First-principles data

hybrid DFT (HSE06) gives the Sr_Hf–La_Zr complex in ordered Hf0.5Zr0.5O2 in Pc (an ordered alloy) (remark: the host may rearrange around La_Zr–Sr_Hf(+2); the host may rearrange around Sr_Hf(+2)) a binding energy of the complex (energy cost of separating the pair) for (La_Zr–Sr_Hf)²⁺ formed from La_Zr⁰ + Sr_Hf²⁺ of 0.17 eV.